Computed values

crystal & space group & case & method & remark & mean atomic volume [Å^3/atom] \\
\hline
Mg₂HgBN₃ & I4/mmm & - & LDA & - & 11.7 \\
Tl₃Ga₃Se₄Te₂ & Cm & - & rVV10 & - & 31.1 \\
LaNiRhSn₂ & P4/nmm & - & PBEsol & - & 20.3 \\
Sc4NiZnAlGa & R3m & - & r²SCAN & - & 18.2 \\
L10 MnGa & P4/mmm & - & PBEsol & not the ground state & 12.7 \\
PbCd₃SeTe₃ & Pmm2 & - & HSE06 & - & 36.5 \\
La₄Bi₃Te & P2/c & +1% biaxial strain parallel to (100) & r2SCAN+rVV10 & - & 36.0 \\
Pb₃STeSe & C2/m & +1.2% biaxial strain parallel to (100) & PBEsol & - & 29.3 \\